At the level of a mean-field microkinetic model on optB88-vdW//rev-vdW-DF2 (worse than guessing on published processes), the thermal ALD cycle Co(CH₂CHCH₂)(CO)₃ → purge → SiH₃CH₃ → purge for CoSi₂ on the Si-terminated (111) surface of CoSi₂ (doses: 10 Pa for 2 s then 100 Pa for 10 s, with 5 s purges) (remark: this model missed its lab check; growth from the precursor alone may be false; the model has no sink for the precursor's carbon, so any that stays limits growth; unlimited, CVD-like growth from an endless supply of gas, with solid C favoured) shows a net Co growth per cycle (300 °C) of 1.7 atoms/nm² and a net Si growth per cycle (300 °C) of 3.3 atoms/nm².